DFT results

We ran HSE06 on r2SCAN geometries on an In atom (bonded to 5 O; to 4 O without the defect; 2.88 Å from the defect) at interstitial H (charge -1; as a hydroxyl; nearest metals Ga at 2.6 Å, In at 2.7 Å, In at 2.7 Å, In at 2.9 Å and Zn at 3.0 Å) in InGaZnO4 in a low-density amorphous state at 5.24 g/cm³ (remark: such values missed their lab check, which had only other elements; a learned potential made the glass; metals trap two of the electrons, and in HSE06 such forms are almost never as stable as charge +1; includes a lasting rearrangement of the glass; the sign means little, as η is near 1) and found that its quadrupole coupling C_Q of ¹¹⁵In is 257 MHz.